| Formula | Space group | Case | Theory | Remark | Result |
|---|---|---|---|---|---|
| amorphous In-Ga-Zn oxide (In:Ga:Zn = 1:1:2) | - | O atom (bonded to 1 In, 1 Ga and 1 Zn; to 1 In, 1 Ga and 2 Zn without the defect; 2.45 Å from the defect) at an O vacancy (charge +2; the missing O was bonded to 2 In, 1 Ga and 1 Zn; nearest metals In at 2.3 Å, Zn at 2.5 Å, Ga at 2.8 Å, In at 2.8 Å and Ga at 3.0 Å) | r2SCAN | such values missed their lab check; a learned potential made the glass | quadrupole coupling C_Q of ¹⁷O 4.97 MHz; field-gradient asymmetry η 0.42 |
| the reaction HCOOH* → HCO* + OH* on Mo(110) precovered with 6.2 O per nm² | - | 1.12 nm² cell | optB88-vdW//rev-vdW-DF2 | not checked against measurements | reaction energy (each species adsorbed separately) -1.31 eV |
| (N_O + F) near the a-SiO<sub>2</sub>/a-InGaZnO<sub>4</sub> interface (model 2) | - | 1.5 Å from interface 1 on the amorphous InGaZnO<sub>4</sub> side | HSE06 | one site in one model; not checked against measurements | binding energy (positive if bound) relative to interstitial F 7.0 Å into the amorphous InGaZnO4 (Fermi level at the CBM of amorphous InGaZnO4) 0.49 eV |
| titanium disilicide | Cmcm | free-standing [100] nanowire (d = 1.04 nm), 21 atoms per unit cell, composition Ti<sub>7</sub>Si<sub>14</sub>, T = 300 K, transport along the wire axis | RPBE on rescaled r2SCAN geometries | not checked against measurements | ballistic conductance 5.62 G₀; ballistic conductance per cross-sectional area 0.506 ×10¹⁵ S/m²; ratio to the bulk's ballistic conductance per area 1.42; ratio to the bulk's conductivity (at the same constant relaxation time) 1.15 |
| freestanding (011)-oriented ZrO<sub>2</sub> thin film 8 cation layers thick, cut from the ferroelectric orthorhombic Pca2_1 phase | - | polar axis ∥ c, double-sided HF adsorption at 1 per 38 Å² per face | one-shot HSE06 on r2SCAN+rVV10 orbitals and geometries | not checked against measurements; includes the effect of the field from its faces' net charge; the bare film is only metastable; it may have no barrier to the lower form; only metastable | energy change from the bare film (per HF taken up, negative if favorable) -2.364 eV |
| initially bare MgO(100), then modified (O replaced by 2 F: 2.8 per nm²) | - | recoil ejection of MgF4 from the surface, kick along the outward normal to the group MgF4 as a whole with ligands that it shared with its neighbours, which has 4 F-Mg bonds to the surface and whose Mg is outermost, 1.41 nm² cell at 0 K, one trajectory after a recoil of 17.76 eV | r2SCAN molecular dynamics | the fragment may still share charge with the slab where its flight was stopped | gain in potential energy (at 8.98 fs) 1.89 eV; gain in potential energy (at 19.59 fs) 4.54 eV; gain in potential energy (at 28.74 fs) 6.27 eV; gain in potential energy (at 40.22 fs) 8.03 eV; gain in potential energy (at 54.34 fs) 9.58 eV |
| alpha-alumina | - | complex formed by an interstitial copper atom and magnesium at the aluminum position, charge -1, spin 1/2, about C3 symmetry, nucleus: O with 4 Al at 1.85 to 1.98 Å, 3.39 Å from the atom with the most spin, mean of 3 alike | r2SCAN on HSE06 geometries | this charge is never the stable one | quadrupole coupling eQVzz/h of ¹⁷O 2.50 MHz; net spin on the atom (in its Voronoi cell) 0.004 electrons |
| amorphous In-Ga oxide (In:Ga = 2:1) | - | O atom (bonded to 3 In; 2.79 Å from the defect) at an O vacancy holding one H (charge -1; as H on metal; the missing O was bonded to 2 In and 1 Ga; nearest metals Ga at 1.9 Å, In at 2.2 Å, In at 2.3 Å, In at 3.0 Å and In at 3.6 Å) | r2SCAN | not checked against measurements; a learned potential made the glass; it may ionize in a larger cell; metals trap two of the electrons, and in HSE06 such forms are almost never as stable as charge +1; includes a lasting rearrangement of the glass; without the cell's charged background, about 0.2 eV higher per unit of positive charge; with the core hole its sign may differ | initial-state O 1s binding-energy shift (relative to its element's mean in the defect-free film) 0.07 eV; initial-state O 1s binding-energy shift (relative to the same atom without the defect) 0.16 eV |
| HfC | Fm-3m | Zn migration by the interstitial mechanism | PBEsol on r2SCAN geometries | not checked against measurements | migration barrier (in all three dimensions) 1.72 eV; solution energy at the highest saddle (against bulk Zn) 8.11 eV |
| non-crystalline In-Ga oxide of metal composition In:Ga = 1:5 | - | O atom (bonded to 1 In and 2 Ga; 2.70 Å from the defect) at an O vacancy (charge +2; the missing O was bonded to 3 Ga; nearest metals Ga at 2.2 Å, Ga at 2.3 Å, Ga at 2.3 Å, Ga at 3.4 Å and In at 3.4 Å) | LAK on r2SCAN geometries | such values missed their lab check; a learned potential made the glass | quadrupole coupling C_Q of ¹⁷O 5.68 MHz |
| initially clean Al(111) with 14.5 F atoms added per nm² | - | recoil ejection of AlF from the surface, outward normal kick, whole AlF moiety, anchored by 1 Al-Al and 4 Al-F back-bonds, Al 1.46 Å below the highest atom, 0.83 nm² cell, 0 K | RPBE on r2SCAN geometries | the same calculation in r2SCAN missed its lab check on differences between elements' cohesive energies | frozen-atom removal energy (to take neutral AlF far away with every atom frozen) 6.52 eV |
| wurtzite gallium nitride | P6<sub>3</sub>mc | complex formed by tin at the gallium position and calcium at the gallium position, charge +1, spin 1/2, about C1 symmetry, nucleus: Ga with 4 N at 1.93 to 1.95 Å, 4.65 Å from the atom with the most spin | PBEsol on HSE06 geometries | the isotropic part lacks core polarization | isotropic ⁶⁹Ga hyperfine coupling a -12.4 MHz; axial ⁶⁹Ga hyperfine coupling b (A∥ = a + 2b) 3.00 MHz |
| interstitial indium near the interface between amorphous Al<sub>2</sub>O<sub>3</sub> and the underlying amorphous InGa<sub>3</sub>Zn<sub>2</sub>O<sub>8</sub> | - | interface 1, 1.7 Å into a-InGa<sub>3</sub>Zn<sub>2</sub>O<sub>8</sub>, charge +3: bonded to 5 O, charge +1: bonded to 3 O + 1 Zn | HSE06 | one site in one model; a metastable level; the glass itself may hold the carrier; includes a wider rearrangement of the stack; not converged with the cell's size; this method missed its lab check; includes rebonding | vertical level above valence band of amorphous InGa3Zn2O8 (charge +2 to +1) 3.29 eV; relaxation energy after the vertical transition (charge +2 to +1) 1.08 eV; vertical level above valence band of amorphous InGa3Zn2O8 (charge +1 to +2) 1.11 eV; relaxation energy after the vertical transition (charge +1 to +2) 1.10 eV; mass-weighted displacement ΔQ between the charge states (+2/+1) 6.0 amu^½ Å |
| Si(100) 2×1 with both atoms of every dimer bearing one H | - | etch step F2(g) → 2 F (together on a further Si), with the surface's Si-Si and Si-H parted, and Si-H formed (the first reaction of F2 near the Si-Si dimer bond of (*Si)2(*SiH)SiF), 1.18 nm^2 surface supercell | rev-vdW-DF2//r2SCAN+rVV10 | r2SCAN+rVV10 missed its lab check on barriers; another bond may react more easily; other bonds change too; the saddle may be that of another motion | reverse barrier 7.01 eV |
| S monomer on Nb(110) | - | - | r2SCAN+rVV10 | - | distance to the nearest Nb atom (at its lowest site) 2.42 Å; height above the clean surface's outermost atom (at its lowest site) 1.70 Å; Bader charge (at its lowest site) -1.08 e; magnitude of its Hirshfeld spin moment (at its lowest site) 0.00 μB |
| zirconium nitride | Fm-3m | Mg dissolved, chemical-potential range limited by precipitation of the pure elements or by vacancies forming spontaneously, without other compounds as competing phases | r2SCAN | not checked against measurements | equilibrium activation energy of diffusion as an interstitial, from its most stable site (Zr-rich) 9.61 eV; equilibrium activation energy of diffusion as an interstitial, from its most stable site (N-rich) 11.83 eV |
| rutile (titanium dioxide) | - | complex formed by fluorine at the oxygen position and fluorine at the oxygen position, charge 0, spin 1, about C2 symmetry, nucleus: Ti with 6 O at 1.91 to 2.00 Å, 3.56 Å from the atom with the most spin, mean of 2 alike | HSE06 | hardly checked against measurements for such a metal; the orbital term is left out, and may be large | axial ⁴⁷Ti hyperfine coupling b (A∥ = a + 2b) -0.20 MHz |
| non-crystalline In-Zn oxide of metal composition In:Zn = 1:3 | - | O atom (bonded to 1 In and 3 Zn at 2.02 to 2.36 Å), defect-free quenched configuration #7 | r2SCAN with semicore states | such values missed their lab check; a learned potential made the glass; the sign means little, as η is near 1 | quadrupole coupling C_Q of ¹⁷O 1.45 MHz |
| gaseous BeBr2 | - | name: beryllium dibromide | binary-encounter-Bethe (BEB) theory on G0W0 levels//ωB97X-D3(BJ) | not checked against measurements | total electron-impact ionization cross section at 100 eV 9.22 Å²; total electron-impact ionization cross section at 200 eV 6.84 Å²; total electron-impact ionization cross section at 500 eV 3.80 Å²; total electron-impact ionization cross section at 1000 eV 2.26 Å² |
| HCOOH on Si<sub>0.5</sub>Ge<sub>0.5</sub>(100) with Si–OH and Ge–H on every dimer, arranged on alternate sides of the row | - | intact molecule, surface coverage 0.82 nm^-2 | RPBE-D3//r2SCAN+rVV10 | not checked against measurements; one random arrangement of the alloy | adsorption energy (negative if bound) -0.68 eV |
| ordered Hf<sub>0.5</sub>Zr<sub>0.5</sub>O<sub>2</sub> | Pc | complex formed by yttrium at the zirconium position and carbon at the oxygen position, polar orthorhombic phase, Hf and Zr in alternate (001) planes, charge 0, spin 1/2, on the O site with 2 Hf and 1 Zr at a mean 2.11 Å, about C1 symmetry, nucleus: Hf with 6 O at 2.05 to 2.24 Å and 1 C at 2.17 Å, 2.17 Å from the atom with the most spin | HSE06 | this charge is never the stable one; the isotropic part lacks core polarization | isotropic ¹⁷⁷Hf hyperfine coupling a -14.2 MHz; axial ¹⁷⁷Hf hyperfine coupling b (A∥ = a + 2b) -0.62 MHz |
| gaseous MgPhCl | - | name: chloro(phenyl)magnesium | ωB97M-V without VV10//ωB97X-D3(BJ) | - | dipole moment 2.09 D |
| As dangling bond (backed by two Ga and one Al) with added OH near the interface of Al2O3 on As-terminated GaAs(001) | - | 1.0 Å from interface 2 on the GaAs side, bottom As-terminated GaAs(001) surface in contact with Al<sub>2</sub>O<sub>3</sub> | r2SCAN | one site in one model; the site was built around H, so may be tight; a lower structure may be missing; the passivant also bonds to other atoms; not checked against measurements | passivation reaction energy (negative if exothermic) exchanging atoms with O2 molecules and H2 molecules (Fermi level at mid-gap of GaAs) -2.83 eV; passivation reaction energy (negative if exothermic) from H2O, releasing 1/2 H2 (Fermi level at mid-gap of GaAs) -0.34 eV |
| HfO<sub>2</sub>:La (Pca2₁, 6.25% cation-site substitution, 1.56% of O sites vacant for charge balance) | - | biaxially strained (+1%) (001) film, single Hf<sub>30</sub>La<sub>2</sub>O<sub>63</sub> SQS, coherent polarization reversal, O-crossing path through Pbcm (cation planes traversed) | HSE06 on r2SCAN+rVV10 geometries | - | calculated band gap (at the transition state) 4.9 eV |